DFT results

According to PET-MAD-S 1.6 (machine-learned potential), ReVHf in Imma, orthorhombic has a formation enthalpy of -0.41 eV/atom.
In the lab, WO3 (monoclinic, P21/c) shows a formation enthalpy of -842.7 kJ/mol (298 K). According to PBE, hexagonal tungstic oxide in P6/mmm, hexagonal has a formation enthalpy of -2.14 eV/atom.
According to PBEsol, TiHfSrBaO6 in Pmmm, orthorhombic has a formation enthalpy of -3.35 eV/atom.
Measurements on CuGaSe2 (I-42d) find a formation enthalpy of -316.6 kJ/mol, or -0.8203 eV/atom. At the MACE-MPA-0 (machine-learned potential) level, chalcopyrite CuGaSe2 in I-42d shows a formation enthalpy of -0.50 eV/atom.
At the PBE level, Sn4Fe4MgBa2 in Cmcm, orthorhombic shows a formation enthalpy of -0.17 eV/atom.
At the PBEsol level, TlWNa2F6 in Fm-3m, cubic shows a formation enthalpy of -1.88 eV/atom.
According to PET-OMat-S (machine-learned potential), Pb2SeTe in C2/m, monoclinic (remark: doubtful: it includes the strain energy of another functional's geometry) has a formation enthalpy of -0.44 eV/atom.
According to PBEsol, Ta2YTiO8 in C2, monoclinic has a formation enthalpy of -3.05 eV/atom.
At the PBE level, Ni2PtFe in P2/m, monoclinic shows a formation enthalpy of -0.10 eV/atom.
According to PBEsol, InAlP2 in F-43m has a formation enthalpy of -0.36 eV/atom.
According to PBE, Mn6Nb7B8 in P6/m, hexagonal has a formation enthalpy of -0.56 eV/atom.
At the PBE level, GaCo2Sm6 in Immm, orthorhombic shows a formation enthalpy of -0.22 eV/atom.
At the r²SCAN level, TaCrMo2P4 in Pmm2 shows a formation enthalpy of -0.65 eV/atom.
At the MACE-MPA-0+D3(BJ) (machine-learned potential) level, SnMgO2 in P21/m shows a formation enthalpy of -2.00 eV/atom.
According to PBEsol, InGa2AlSb4 in Cm has a formation enthalpy of -0.08 eV/atom.
According to PET-OMat-S (machine-learned potential), In5AlSb6 in Cm has a formation enthalpy of -0.11 eV/atom.
At the revPBE level, AlBiPAs in Pmm2, orthorhombic shows a formation enthalpy of -0.06 eV/atom.
At the PBEsol level, a freestanding sheet of SnHfSe2Te2 (remark: doubtful: it includes the strain energy of another functional's geometry) shows a formation enthalpy of -0.55 eV/atom.
According to PET-OMat-S (machine-learned potential), Cd3Li in P6_3/mmc, hexagonal has a formation enthalpy of -0.19 eV/atom.
According to PW91, NbRuPb2O6 in P4/mmm, tetragonal (remark: doubtful: it includes the strain energy of another functional's geometry) has a formation enthalpy of -1.63 eV/atom.
At the r²SCAN level, ZnSnSSe in P3m1, trigonal (remark: doubtful: it includes the strain energy of another functional's geometry) shows a formation enthalpy of -0.51 eV/atom.
At the SevenNet-0 (machine-learned potential) level, InGaO3 in R-3c, rhombohedral shows a formation enthalpy of -1.61 eV/atom.
At the AM05 level, SnInNiMn in F-43m, cubic shows a formation enthalpy of 0.34 eV/atom.
According to PBEsol, SnPdNiAu in P3m1, trigonal has a formation enthalpy of 0.13 eV/atom.